Calculated properties

Formula	Space group	System	Theory	Remark	Result
TaZrC2	Pmmn	on the lattice of TaNbC2	HSE12s+SOC	-	N(E) within ~0.2 eV of E$_{F}$ 0.209 states/eV per atom
Ba$_{4}$LiZn	P4/mmm, no. 123	-	PBEsol	-	N(E) within ~0.2 eV of E$_{F}$ 1.158 states/eV per atom; G$_{Hill}$ 9.25 GPa; E$_{VRH}$ 22.15 GPa; single-crystal elastic constant C11 28.45 GPa; single-crystal elastic constant C12 5.78 GPa; single-crystal elastic constant C13 6.36 GPa
LaZnSi	P$\bar{6}$m2, no. 187	+3% (0001) biaxial strain, out-of-plane dimension fixed	LDA	-	N(E) within ~0.2 eV of E$_{F}$ 0.789 states/eV per atom; mean magnitude of the group velocity on the Fermi surface 3.030 10⁵ m/s; E$_{strained}$ − E$_{unstrained}$ 25.75 meV per atom; average in-plane stress (tensile positive) 6.105 GPa
La$_{2}$PdZnAs$_{2}$O$_{2}$	P$\bar{4}$m2, no. 115	+1.6% axial strain along [100] at fixed cross-section	MS-B86bl	-	N(E) within ~0.2 eV of E$_{F}$ 0.447 states/eV per atom
Sc$_{3}$S$_{4}$	I4/mmm, no. 139	-	PBEsol	-	N(E) within ~0.2 eV of E$_{F}$ 0.262 states/eV per atom; G$_{Hill}$ 59.89 GPa; E$_{VRH}$ 147.2 GPa; single-crystal elastic constant C11 222.2 GPa; single-crystal elastic constant C12 30.13 GPa; single-crystal elastic constant C13 25.34 GPa
MgMoCu2	P4/mmm	-	LDA	-	N(E) within ~0.2 eV of E$_{F}$ 0.459 states/eV per atom; mean magnitude of the group velocity on the Fermi surface 5.533 10⁵ m/s
Sc$_{2}$Ni$_{2}$Si	Immm, no. 71	-	rev-vdW-DF2	-	N(E) within ~0.2 eV of E$_{F}$ 0.819 states/eV per atom
ScCu$_{2}$Si$_{2}$	I4/mmm, no. 139	-	r²SCAN	-	N(E) within ~0.2 eV of E$_{F}$ 0.209 states/eV per atom; isotropically averaged Drude plasma energy 4.519 eV; in-plane Drude plasma frequency 4.682 eV; Drude plasma energy ħω_p along the c axis 4.174 eV; direction-averaged resistivity scaling figure of merit (ρ$_{0λ}$) 18.57 10⁻¹⁶ Ω m²; in-plane ρλ product 18.44 10⁻¹⁶ Ω m²
LuPdSi	P6$_{3}$/mmc, no. 194	-	LAK	doubtful	N(E) within ~0.2 eV of E$_{F}$ 0.578 states/eV per atom
Mo$_{6}$PtAg	Pm$\bar{3}$, no. 200	-	r²SCAN	-	N(E) within ~0.2 eV of E$_{F}$ 0.870 states/eV per atom
B2 PdAl	Pm-3m	+2.4% biaxial strain in the (001) plane, other dimensions held	r²SCAN+rVV10	-	N(E) within ~0.2 eV of E$_{F}$ 0.308 states/eV per atom; mean magnitude of the group velocity on the Fermi surface 10.89 10⁵ m/s; E$_{strained}$ − E$_{unstrained}$ 16.88 meV per atom; average in-plane stress (tensile positive) 7.640 GPa
Sc2RhPd	Fm-3m	-	SCAN	-	N(E) within ~0.2 eV of E$_{F}$ 0.503 states/eV per atom; mean magnitude of the group velocity on the Fermi surface 6.541 10⁵ m/s
MgNbPd$_{6}$	P4/mmm, no. 123	-	LAK	-	N(E) within ~0.2 eV of E$_{F}$ 0.344 states/eV per atom
SrLaSi4	I-4m2	-	HSE06	-	N(E) within ~0.2 eV of E$_{F}$ 0.263 states/eV per atom
WAgGa$_{2}$	P4/mmm, no. 123	-	PBEsol	-	N(E) within ~0.2 eV of E$_{F}$ 0.403 states/eV per atom; isotropically averaged Drude plasma energy 6.142 eV; in-plane Drude plasma frequency 6.354 eV; Drude plasma energy ħω_p along the c axis 5.694 eV; direction-averaged resistivity scaling figure of merit (ρ$_{0λ}$) 9.719 10⁻¹⁶ Ω m²; in-plane ρλ product 8.830 10⁻¹⁶ Ω m²
Y2ZnGe3	P-6m2	-	HSE06	-	N(E) within ~0.2 eV of E$_{F}$ 0.231 states/eV per atom
ZnSe	Fm-3m	+1% biaxial strain in the (001) plane	HSE03	-	N(E) within ~0.2 eV of E$_{F}$ 0.194 states/eV per atom; mean magnitude of the group velocity on the Fermi surface 4.066 10⁵ m/s; E$_{strained}$ − E$_{unstrained}$ 1.548 meV per atom; average in-plane stress (tensile positive) 1.237 GPa
ε-Ag$_{3}$Sn	-	+1.5% uniaxial deformation along [010]	HISS	-	N(E) within ~0.2 eV of E$_{F}$ 0.201 states/eV per atom; E$_{strained}$ − E$_{unstrained}$ 1.102 meV per atom; uniaxial stress (+ tensile, − compressive) 1.260 GPa
BaCdGe	P6$_{3}$/mmc, no. 194	lattice fixed to that of BaAuGe	r²SCAN+rVV10	-	N(E) within ~0.2 eV of E$_{F}$ 0.263 states/eV per atom
TiAgAu	I4mm, no. 107	-	AM05	-	N(E) within ~0.2 eV of E$_{F}$ 0.697 states/eV per atom; mean magnitude of the group velocity on the Fermi surface 1.787 10⁵ m/s; spin polarization near E$_{F}$ 16.30 %; largest atomic spin magnetic moment 0.235 μ_B
Cu$_{3}$InSb$_{2}$	I4/mmm, no. 139	-	rev-vdW-DF2	-	N(E) within ~0.2 eV of E$_{F}$ 0.394 states/eV per atom
Ti$_{3}$Ir$_{2}$AuGa$_{2}$Al	Amm2, no. 38	-	SOGGA11	-	N(E) within ~0.2 eV of E$_{F}$ 0.508 states/eV per atom
Sr$_{3}$PdAs$_{4}$	Immm, no. 71	+2.4% isotropic strain within the (001) plane	SOGGA	-	N(E) within ~0.2 eV of E$_{F}$ 0.284 states/eV per atom; E$_{strained}$ − E$_{unstrained}$ 7.829 meV per atom; average in-plane stress (tensile positive) 2.010 GPa
ZrVPb	I4/mmm, no. 139	-	r²SCAN+SOC	-	N(E) within ~0.2 eV of E$_{F}$ 0.597 states/eV per atom